Simulation summary

r2SCAN meta-GGA run on Cu2HfMg (space group P4/mmm, tetragonal) finished: average volume of magnesium atoms by Bader partitioning = 6.2 Å³, average volume of hafnium atoms by Bader partitioning = 14.9 Å³, average volume of copper atoms by Bader partitioning = 21.9 Å³
r2SCAN meta-GGA run on Cu2Ge3Y2 (space group Cmcm, orthorhombic) finished: average volume of yttrium atoms by Bader partitioning = 15.6 Å³, average volume of copper atoms by Bader partitioning = 14.5 Å³, average volume of germanium atoms by Bader partitioning = 22.3 Å³
r2SCAN meta-GGA run on Y-124 (space group Cmmm, orthorhombic) finished: average volume of barium atoms by Bader partitioning = 22.1 Å³, average volume of yttrium atoms by Bader partitioning = 11.9 Å³, average volume of copper atoms by Bader partitioning = 11.2 Å³, average volume of oxygen atoms by Bader partitioning = 12.6 Å³
r2SCAN meta-GGA run on Ir3B2 (space group Fdd2) finished: average volume of iridium atoms by Bader partitioning = 15.8 Å³, average volume of boron atoms by Bader partitioning = 5.9 Å³
r2SCAN meta-GGA run on Y4MgAg2Au (space group R-3m) finished: average volume of yttrium atoms by Bader partitioning = 18.0 Å³, average volume of magnesium atoms by Bader partitioning = 17.5 Å³, average volume of silver atoms by Bader partitioning = 35.5 Å³, average volume of gold atoms by Bader partitioning = 34.9 Å³
r2SCAN+rVV10 run on CdGeKTe4Tl (space group I222, orthorhombic) finished: average volume of potassium atoms by Bader partitioning = 20.4 Å³, average volume of thallium atoms by Bader partitioning = 30.4 Å³, average volume of cadmium atoms by Bader partitioning = 22.3 Å³, average volume of germanium atoms by Bader partitioning = 19.5 Å³, average volume of tellurium atoms by Bader partitioning = 40.6 Å³
r2SCAN+U+rVV10 run on Cl3FFe2 (space group C2/m, monoclinic) finished: average volume of iron atoms by Bader partitioning = 10.6 Å³, average volume of chlorine atoms by Bader partitioning = 27.7 Å³, average volume of fluorine atoms by Bader partitioning = 14.2 Å³
r2SCAN+rVV10 run on BaS2SeZr (space group P4/mmm, tetragonal) finished: average volume of barium atoms by Bader partitioning = 28.4 Å³, average volume of zirconium atoms by Bader partitioning = 12.2 Å³, average volume of selenium atoms by Bader partitioning = 32.6 Å³, average volume of sulfur atoms by Bader partitioning = 29.4 Å³
r2SCAN+rVV10 run on ordered KTe0.5S1.5 (space group P21/c, monoclinic) finished: average volume of potassium atoms by Bader partitioning = 21.7 Å³, average volume of tellurium atoms by Bader partitioning = 28.7 Å³, average volume of sulfur atoms by Bader partitioning = 37.5 Å³
r2SCAN meta-GGA run on Au2Co2Y5 (space group P-1, triclinic) finished: average volume of yttrium atoms by Bader partitioning = 17.1 Å³, average volume of cobalt atoms by Bader partitioning = 26.9 Å³, average volume of gold atoms by Bader partitioning = 34.6 Å³
r2SCAN meta-GGA run on Ba3Rh3Sn (space group Cmcm, orthorhombic) finished: average volume of barium atoms by Bader partitioning = 27.9 Å³, average volume of rhodium atoms by Bader partitioning = 26.8 Å³, average volume of tin atoms by Bader partitioning = 28.3 Å³
r2SCAN meta-GGA run on Co2Sc8Sn (space group C2/m, monoclinic) finished: average volume of scandium atoms by Bader partitioning = 15.2 Å³, average volume of cobalt atoms by Bader partitioning = 35.1 Å³, average volume of tin atoms by Bader partitioning = 44.1 Å³